r²SCAN with spin–orbit coupling gives Mg2Te3 [C2/c, no. 15] a r2SCAN gap with the coupling of 1.57 eV.
r2SCAN meta-GGA gives FeCu3 [P-6m2, no. 187] an interband ε2 (0.5 eV) of 53, an interband ε2 (0.75 eV) of 34, an interband ε2 (1 eV) of 28, an interband ε2 (1.25 eV) of 18, an interband ε2 (1.5 eV) of 15 and an interband ε2 (2 eV) of 15.
r2SCAN meta-GGA gives La6CoPd2 [P21/c, no. 14] an elastic constant (C44) of 10.6 GPa, an elastic constant (C55) of 9.2 GPa, an elastic constant (C66) of 13.0 GPa, an elastic constant (C15) of -4.0 GPa, an elastic constant (C25) of -0.9 GPa and an elastic constant (C35) of 1.1 GPa.
r²SCAN shifted to the HSE06 gap gives SrPbZn2O2S2 [P3m1, no. 156] a refractive index at 589 nm (across c) of 2.46 and a refractive index at 589 nm (along c) of 2.33.
r²SCAN+rVV10 gives C10H8ClMnN3O2 [P-1, no. 2] an electrons per atom (filled shells, Mn 3d) of 5.2, a band centre from the valence band top (filled shells, Mn 3d) of -1.78 eV, an electrons per atom (filled shells, C 2p) of 2.6, a band centre from the valence band top (filled shells, C 2p) of -5.80 eV, an electrons per atom (filled shells, O 2p) of 4.7 and a band centre from the valence band top (filled shells, O 2p) of -4.34 eV.
r2SCAN meta-GGA gives Ti3VRh2 [Cmmm, no. 65] a states at the Fermi level of 0.50 per eV per atom.
r²SCAN+rVV10 gives Sr2AlSnTe5 [Cmc21, no. 36] a volume of 33 Å³ per atom.
r²SCAN+rVV10 shifted to the HSE06 gap predicts that NaAlPo2 [I4/mcm, no. 140] has a refractive index at 589 nm (across c) of 3.42 and a refractive index at 589 nm (along c) of 3.70.